First-principles data

| crystal | space group | method | wavenumber of the lowest-lying optical phonon at the Brillouin zone centre (negative if imaginary) [1/cm] |
|---|---|---|---|
| 3R-WS₂ | No. 160 | optB88-vdW | 286.0 |